We ran r²SCAN+rVV10 on F2O13Si4V6 (P-1) and found that its largest atomic moment is 2.12 μB, its magnetisation is 0.00 T and its lead of parallel spins over the best other order is -298 meV per magnetic atom.
When Sr2Ti2AsF5 (P21) is calculated with r²SCAN+U, the density is 4.54 g/cm³, the energy above competing phases is -105 meV/atom and the states at Fermi level is 0.11 per eV per atom.
When a (201)-oriented pyrite-type MgTe2 surface is calculated with r2SCAN, the surface energy is 0.42 J/m2.
We ran r2SCAN on the (130) surface plane of LaCo4B4 (lanthanum cobalt boride) (P42/n) (ISPIN = 1) and found that its work function is 3.98 eV.
When GeMoO6Ti (P-1) is calculated with r²SCAN+U, the volume is 10.3 Å³/atom.
We ran r2SCAN on Mo4CrFe3Si4 (molybdenum chromium iron silicide) (Pm) (remark: the magnetic order is undecided) and found that its largest atomic moment is 2.41 μB, its magnetisation is 0.00 T, its size of the spin polarisation at Fermi level is 0.00 % and its lead of parallel spins over the best other order is -47 meV per magnetic atom.
We ran r2SCAN on a (21-30)-oriented BeCN2 surface (P63cm) and found that its surface energy is 0.98 J/m2.
When YAgO2 (P63/mmc) is calculated with r2SCAN, the calculated band gap is 2.89 eV.
When the W-Pt compound WPt3 (Pm-3m) is calculated with r2SCAN, the density is 20.74 g/cm³, the energy above competing phases is 257 meV/atom, the cohesive energy is 6.30 eV/atom and the states at Fermi level is 0.66 per eV per atom.
We ran r2SCAN on the Pt-In-Al compound Pt2In3Al2 (Immm) and found that its volume is 20.7 Å³/atom.
We ran r²SCAN+rVV10 on LaAl3Te6 (lanthanum aluminum telluride) (P21/c) and found that its density is 4.94 g/cm³, its energy above competing phases is 9 meV/atom and its cohesive energy is 3.91 eV/atom.
When Li5CuO3 (lithium copper oxide) (P3m1) is calculated with r2SCAN, the shear modulus is 58 GPa and the Young's modulus is 143 GPa.
We ran r2SCAN on B5C2 (P21/c) and found that its shear modulus is 293 GPa and its Young's modulus is 643 GPa.
When BaBiCuF7 (barium bismuth copper fluoride) (C2/m) is calculated with r2SCAN, the volume is 14.2 Å³/atom.
When FeNbO2F4 (P21) is calculated with r²SCAN+U+rVV10, the density is 3.96 g/cm³ and the energy above competing phases is 11 meV/atom.
We ran r²SCAN+U on Co2MnO6Si (P2/c) and found that its density is 4.16 g/cm³ and its energy above competing phases is 197 meV/atom.
We ran r2SCAN on Ge2S5Tl2 (C2/c) and found that its bulk modulus is 17 GPa.
We ran r2SCAN on ClF4KRb2SeZr (Imm2) and found that its shear modulus is 6 GPa and its Young's modulus is 16 GPa.
We ran r2SCAN on the Y-Sn compound YSn (Cmcm) and found that its volume is 27.5 Å³/atom.
When Mg4HgO5 (I4/m) is calculated with r²SCAN+rVV10, the volume is 10.4 Å³/atom.
When Cl12I6K4Pt5 (P-1) (start: HSE06) is calculated with GW (G₀W₀@HSE06), the calculated band gap is 2.95 eV.
When RhSiSb (P21) is calculated with r²SCAN+rVV10, the formation energy is -0.51 eV/atom.
When NiTiTe4 (P3m1) is calculated with r²SCAN+rVV10, the formation energy is -0.52 eV/atom.
We ran r2SCAN on the (30-31) surface of delta-MoN (P63mc) and found that its surface energy is 2.47 J/m2.
We ran r2SCAN on MnCoGa (Pnma) and found that its largest atomic moment is 3.47 μB, its magnetisation is 0.00 T, its size of the spin polarisation at Fermi level is 0.00 % and its lead of parallel spins over the best other order is -34 meV per magnetic atom.
When VNi3P3 (vanadium nickel phosphide) (Pbca) is calculated with r²SCAN+rVV10 (remark: the magnetic order is undecided), the largest atomic moment is 0.18 μB, the magnetisation is 0.00 T, the size of the spin polarisation at Fermi level is 0.00 % and the lead of parallel spins over the best other order is 0.0 meV per magnetic atom.
We ran r²SCAN+rVV10 on ordered ZnSn0.5Si0.5N2 (I-4) and found that its calculated least direct gap is 1.95 eV.
When Zr3N4 (zirconium nitride) (P63/m) is calculated with r2SCAN, the formation energy is -1.65 eV/atom.
We ran r2SCAN on the (111) surface plane of Sc3HfH8 (scandium hafnium hydride) (Pm-3m) and found that its work function is 3.16 eV.
When GeIn2Te4 (P21) is calculated with r²SCAN+rVV10, the net magnetic moment is 0.00 μB/atom.
When GdZn3O4 (gadolinium zinc oxide) (P-1) is calculated with r2SCAN, the net magnetic moment is 0.00 μB/atom.
When Th3Ga2P2 (thorium gallium phosphide) (R-3m) is calculated with r2SCAN, the net magnetic moment is 0.00 μB/atom.